According to r²SCAN, rhombohedral Sr₅ZrTi₄O₁₅ in #166 has a mean Sr Bader volume of 15.9 Å3, a mean Zr Bader volume of 9.5 Å3, a mean Ti Bader volume of 6.7 Å3 and a mean O Bader volume of 12.9 Å3.

According to r²SCAN, orthorhombic K₇Au₅O₂ in #71 has a mean K Bader volume of 21.1 Å3, a mean Au Bader volume of 40.9 Å3 and a mean O Bader volume of 16.4 Å3.

According to r²SCAN, monoclinic Sc₃Ta₂WC₆ in #12 has a mean Sc Bader volume of 8.9 Å3, a mean Ta Bader volume of 10.7 Å3, a mean W Bader volume of 11.5 Å3 and a mean C Bader volume of 13.0 Å3.

According to r²SCAN, tetragonal RbNa₂AsO₄ in #121 has a mean Rb Bader volume of 24.7 Å3, a mean Na Bader volume of 9.2 Å3, a mean As Bader volume of 8.1 Å3 and a mean O Bader volume of 18.4 Å3.

According to r²SCAN, orthorhombic TmNiSi₂ in #63 has a mean Tm Bader volume of 14.6 Å3, a mean Ni Bader volume of 14.8 Å3 and a mean Si Bader volume of 16.6 Å3.

At the r²SCAN level, rhombohedral LaMgPdCu in #160 shows a mean La Bader volume of 24.0 Å3, a mean Mg Bader volume of 7.6 Å3, a mean Pd Bader volume of 30.2 Å3 and a mean Cu Bader volume of 24.3 Å3.

At the r²SCAN+rVV10 level, rhombohedral Na₂TlBiBr₆ in #146 shows a mean Na Bader volume of 9.6 Å3, a mean Tl Bader volume of 33.0 Å3, a mean Bi Bader volume of 22.5 Å3 and a mean Br Bader volume of 41.5 Å3.

At the r²SCAN+rVV10 level, Ba5Sn2Sb6 in Pbam shows a mean Ba Bader volume of 29.9 Å3, a mean Sn Bader volume of 30.4 Å3 and a mean Sb Bader volume of 48.3 Å3.

According to r²SCAN+rVV10, orthorhombic SrAu₂SiTe₄ in #23 has a mean Sr Bader volume of 22.2 Å3, a mean Au Bader volume of 28.4 Å3, a mean Si Bader volume of 16.0 Å3 and a mean Te Bader volume of 38.5 Å3.

At the r²SCAN level, SrPt4Ge2 in P42/mnm shows a mean Sr Bader volume of 16.6 Å3, a mean Pt Bader volume of 19.8 Å3 and a mean Ge Bader volume of 14.2 Å3.

According to r²SCAN+rVV10, monoclinic Mg₃(TeO₃)₂Br₂ in #12 has a mean Mg Bader volume of 5.4 Å3, a mean Te Bader volume of 20.3 Å3, a mean Br Bader volume of 39.0 Å3 and a mean O Bader volume of 15.9 Å3.

At the r²SCAN level, cubic BaCaZrSnO₆ in #216 shows a mean Ba Bader volume of 21.6 Å3, a mean Ca Bader volume of 14.0 Å3, a mean Zr Bader volume of 9.6 Å3, a mean Sn Bader volume of 9.3 Å3 and a mean O Bader volume of 14.2 Å3.

At the r²SCAN+U level, hexagonal KFe(HPO₃)₂ in #186 shows a mean K Bader volume of 20.1 Å3, a mean Fe Bader volume of 7.4 Å3, a mean H Bader volume of 8.4 Å3, a mean P Bader volume of 3.6 Å3 and a mean O Bader volume of 15.8 Å3.

At the r²SCAN+rVV10 level, monoclinic Y₄RhTe₃ in #13 shows a mean Y Bader volume of 16.9 Å3, a mean Rh Bader volume of 35.6 Å3 and a mean Te Bader volume of 41.2 Å3.

At the r²SCAN level, Mg5Rh4Au in P4/mmm shows a mean Mg Bader volume of 5.2 Å3, a mean Rh Bader volume of 24.9 Å3 and a mean Au Bader volume of 26.7 Å3.

At the r²SCAN level, orthorhombic Zr₄PtN₂ in #63 shows a mean Zr Bader volume of 14.0 Å3, a mean Pt Bader volume of 27.9 Å3 and a mean N Bader volume of 13.2 Å3.

At the r²SCAN+U level, orthorhombic CuOsF₇ in #74 shows a mean Cu Bader volume of 8.9 Å3, a mean Os Bader volume of 10.5 Å3 and a mean F Bader volume of 14.8 Å3.

According to r²SCAN, trigonal Pt₃Ag₂Au in #164 has a mean Pt Bader volume of 17.1 Å3, a mean Ag Bader volume of 14.7 Å3 and a mean Au Bader volume of 16.1 Å3.

According to r²SCAN, tetragonal RbAgMg₂F₆ in #123 has a mean Rb Bader volume of 20.4 Å3, a mean Ag Bader volume of 18.5 Å3, a mean Mg Bader volume of 4.4 Å3 and a mean F Bader volume of 13.1 Å3.

At the r²SCAN level, hexagonal Sc₆PdSb₂ in #189 shows a mean Sc Bader volume of 14.1 Å3, a mean Pd Bader volume of 38.5 Å3 and a mean Sb Bader volume of 40.1 Å3.

At the r²SCAN level, monoclinic Pd₈Al₂Te in #12 shows a mean Pd Bader volume of 17.7 Å3, a mean Al Bader volume of 5.6 Å3 and a mean Te Bader volume of 19.7 Å3.

At the r²SCAN level, tetragonal NiRh₆Ir in #123 shows a mean Ni Bader volume of 10.5 Å3, a mean Rh Bader volume of 13.7 Å3 and a mean Ir Bader volume of 15.0 Å3.

According to r²SCAN, orthorhombic SrPtGa₂Ge in #44 has a mean Sr Bader volume of 18.3 Å3, a mean Pt Bader volume of 25.2 Å3, a mean Ga Bader volume of 17.6 Å3 and a mean Ge Bader volume of 21.3 Å3.

According to r²SCAN, orthorhombic Cs₂Be₃Se₄ in #72 has a mean Cs Bader volume of 34.1 Å3, a mean Be Bader volume of 2.5 Å3 and a mean Se Bader volume of 36.9 Å3.

At the r²SCAN level, monoclinic La₄AuAl in #11 shows a mean La Bader volume of 27.8 Å3, a mean Au Bader volume of 36.9 Å3 and a mean Al Bader volume of 34.4 Å3.

According to r²SCAN, tetragonal ScMg₂SnC in #123 has a mean Sc Bader volume of 11.5 Å3, a mean Mg Bader volume of 6.0 Å3, a mean Sn Bader volume of 42.7 Å3 and a mean C Bader volume of 22.7 Å3.

According to r²SCAN+rVV10, NpBr3Cl in Pmma has a mean Np Bader volume of 19.6 Å3, a mean Br Bader volume of 37.5 Å3 and a mean Cl Bader volume of 33.4 Å3.

According to r²SCAN, cubic ScMgIr₂ in #225 has a mean Sc Bader volume of 9.2 Å3, a mean Mg Bader volume of 4.9 Å3 and a mean Ir Bader volume of 24.3 Å3.

At the r²SCAN+rVV10 level, monoclinic Ag₂NCl₃ in #12 shows a mean Ag Bader volume of 17.6 Å3, a mean N Bader volume of 15.8 Å3 and a mean Cl Bader volume of 27.7 Å3.

According to r²SCAN+rVV10, Pd2RhSe6 in C2/m has a mean Pd Bader volume of 15.5 Å3, a mean Rh Bader volume of 15.4 Å3 and a mean Se Bader volume of 24.4 Å3.

According to r²SCAN, monoclinic Mg₅In₅Ga₂ in #12 has a mean Mg Bader volume of 8.3 Å3, a mean In Bader volume of 33.9 Å3 and a mean Ga Bader volume of 26.7 Å3.

According to r²SCAN, tetragonal YPd₈Cu₄ in #139 has a mean Y Bader volume of 14.7 Å3, a mean Pd Bader volume of 16.7 Å3 and a mean Cu Bader volume of 11.3 Å3.